| Formula | Symmetry | Case | Functional | Remark | Result |
|---|---|---|---|---|---|
| Pb4AsI5 | C2/m, no. 12 | - | BLYP | - | conduction-band effective mass 0.23 mₑ |
| In2GaAlAs4 | Pm | Te substituting for As (next to 1 Ga and 3 In), 1 in 16 | HSE06 | - | substitution energy E_sub 0.94 eV |
| beta-Mn-type Mo3Al2C | - | substitutional Sn impurity at the Al site, 1 in 16 | r2SCAN | doubtful: the cells may differ in a second way, such as a distortion that only some of them made, so their differences needn't come from the stated change | electronic DOS in a window of about ±0.4 eV centered on the Fermi energy 0.613 states/eV per atom |
| AuAg5Zn6 | C2/m, no. 12 | (100) face, 13.5 Å film | PBEsol | - | computed energy gap 0.00 eV |
| Mg5In | Cmmm, no. 65 | neutral antisite Mg on the In sublattice, 36-atom cell | LDA | - | electronic DOS in a window of about ±0.4 eV centered on the Fermi energy 0.420 states/eV per atom |
| Cs2NH5 | Cm | - | PBEsol | - | average electronic part of the relative permittivity 2.961; orientationally averaged refractive index in the long-wavelength limit 1.721 |
| K2MgCl2I2 | I4/mmm | neutral K vacancy, 35-atom cell | HISS | - | total magnetization of the cell 1 μ_B |
| Ca2IrRhGa | C2 | - | PET-MAD-S 1.6 (machine-learned potential) | - | Voigt–Reuss–Hill shear modulus 40.09 GPa; isotropic Young's modulus in the Voigt–Reuss–Hill (VRH) scheme 104.5 GPa; polycrystalline Poisson's ratio ν (Hill average) 0.303; longitudinal wave velocity of the polycrystalline aggregate 4.420 km/s; polycrystalline transverse sound velocity 2.350 km/s; Debye temperature derived from elastic moduli 286.3 K |
| Cs2OsCl5Br | I4mm, no. 107 | (100) face, 14.6 Å film | r2SCAN | - | ionisation energy 5.42 eV |
| Sc2NiIn | P4/mmm | (110) surface, 11.2 Å film | r2SCAN | - | electronic DOS in a window of about ±0.2 eV centered on the Fermi energy 0.703 states/eV per atom |
| Zr4MnRh3 | P4/mmm | - | r2SCAN | - | electronic DOS in a window of about ±0.2 eV centered on the Fermi energy 0.705 states/eV per atom |
| CsRbCd2P2 | P-3m1 | - | LDA | without LO-TO splitting | maximum zone-center phonon frequency (no LO-TO splitting) 291 1/cm |
| ZrTiGeSi3 | C2221, no. 20 | neutral Si vacancy defect (10-fold site), 36-atom cell, from the pure elements | AM05 | doubtful: it includes the strain energy of another functional's geometry | formation enthalpy 2.29 eV |
| NaCl-type PuAs | - | - | HSE06 | - | computed energy gap 0.00 eV |
| TaIr | P4/mmm | (110) surface, 4.0 Å film | HSE06 | doubtful: it includes the strain energy of another functional's geometry | specific surface energy 3.16 J/m^2 |
| MgSe | R3m, no. 160 | substitutional P impurity at the Se site (site 3 of 3), 1 in 12 | PBEsol | - | total magnetization of the cell 1 μ_B; highest spin magnetic moment among all atomic sites 0.416 μ_B |
| Mg4Au3Ga | P4/mmm, no. 123 | - | r2SCAN | - | computed energy gap 0.00 eV |
| Ni2AuGa | Pmma, no. 51 | (100) face, 8.9 Å film | HSE06 | - | electronic DOS in a window of about ±0.2 eV centered on the Fermi energy 0.385 states/eV per atom |
| MgSbSe2I | C2/m | (100) surface, 6.6 Å film | HSEsol | - | ionisation energy 6.02 eV |
| SrCd2Ge2 | I4/mmm, no. 139 | (100) face, 4.5 Å film | PBEsol | - | electronic DOS in a window of about ±0.2 eV centered on the Fermi energy 0.416 states/eV per atom |
| In2Se2S3 | C2/m, no. 12 | - | LDA | doubtful: it includes the strain energy of another functional's geometry | mixing enthalpy with respect to C2/m In2Se5 and C2/m In2S5 -6.594 meV/atom |
| FeCo5Ni2 | I4/mmm, no. 139 | - | PBEsol | - | cell volume per atom 10.5 Å^3/atom |
| In4Al4Se7S | Pm | - | HSE06 | - | conduction-band effective mass 0.27 mₑ |
| CaCuAl | Pnma, no. 62 | (100) face, 7.0 Å film | HSE06 | - | computed energy gap 0.00 eV |